formula  symmetry  system  theory  remark  E_form [eV]
Au1 Ga1 Ge1 Te4  #82  neutral vacant Ge site, 35-atom cell, from the pure elements  LDA  doubtful: it includes the strain energy of another functional's geometry  2.38
titanium vanadium cobalt silicide (TiVCo2Si2)  #31  neutral Si-on-Co antisite (site 2 of 2), 24-atom cell, from the pure elements  PBE  -  0.76
α-MoB2  P6/mmm  neutral Mo vacancy, 24-atom cell, B-rich  r²SCAN+rVV10  doubtful: it includes the strain energy of another functional's geometry  -0.77
tin germanide (Sn5Ge7)  #5  neutral vacant Ge site (site 1 of 4), 24-atom cell, Sn-rich  PBEsol  doubtful: the reference from which the result counts may be unsound  1.28
Al2 C1 Hf6 N1  #12  neutral vacant Hf site (next to 1 C and 1 N), 30-atom cell, from the pure elements  PBE  doubtful: it includes the strain energy of another functional's geometry  4.04
platinum nickel silicide (PtNiSi2)  #6  neutral vacant Si site (next to 2 Ni, 4 Pt and 4 Si), 24-atom cell, from the pure elements  PBEsol  -  1.02
niobium tungsten sulfide (NbWS4)  -  neutral W-on-Nb antisite in a sheet, 36-atom cell, from the pure elements  PET-MAD-S 1.6 (machine-learned potential)  -  0.72
MgAu2Al  P63/mmc  neutral Mg interstitial, 32-atom cell, from the pure elements  PET-OMAD-S (machine-learned potential)  -  0.33